DFT results

Within r²SCAN, the (001) face of Sc4AsS2 (Cmcm) (top layer Sc, then S, Sc and S and, on the other side, top layer ScAs, then Sc) is found to have a mean surface energy of 1.22 J/m² and a mean tensile surface stress averaged over directions of 0.4 N/m.
Within r²SCAN, the (101) face of ThCr2Si2-type LaPd2As2 (top layer La, then Pd and, on the other side, top layer Pd, then As) is found to have a mean surface energy of 1.00 J/m² and a mean tensile surface stress averaged over directions of 1.3 N/m.
Within r²SCAN, the (001) face of Mg5AgIn4 (P4/mmm) (top layer Mg, then In, Mg, In, Mg and Ag and, on the other side, top layer In, then Mg, In, Mg and Ag) is found to have a mean surface energy of 0.77 J/m² and a mean tensile surface stress averaged over directions of 0.8 N/m.
Within r²SCAN, the (111) face of cubic Zr2C (Fd-3m) (top layer 4 Zr, then 3 C and, on the other side, top layer C, then 4 Zr) is found to have a mean surface energy of 2.25 J/m² and a mean tensile surface stress averaged over directions of 1.2 N/m.
Within r²SCAN, the (0001) face of SnV2O6 (P-31m) (top layer 3 O, then 2 V and, on the other side, top layer Sn, then 3 O) is found to have a mean surface energy of 0.74 J/m² and a mean tensile surface stress averaged over directions of -1.0 N/m.
The (101) surface of La2NiGa10 (I4/mmm) (ending in Ga over Ni and, on the other side, ending in La over Ga) was studied in r²SCAN, where its mean surface energy equals 0.96 J/m² and its mean tensile surface stress averaged over directions equals 1.5 N/m.
Within r²SCAN, the (001) surface of MgHgSi2As4 (I-4) (ending in half a plane of As over HgSi and, on the other side, ending in half a plane of As over MgSi) is found to have a mean surface energy of 0.87 J/m², a filled surface states above valence top of 0.23 eV, an empty surface states below conduction bottom of 0.13 eV and a mean tensile surface stress averaged over directions of 1.2 N/m.
Within r²SCAN+rVV10, the (001) face of Ba2MnPd3Sb4 (P-4m2) (top layer a half-occupied layer of Ba, then Sb and, on the other side, top layer a half-occupied layer of Ba, then Pd) is found to have a mean surface energy of 1.06 J/m² and a mean tensile surface stress averaged over directions of -0.2 N/m.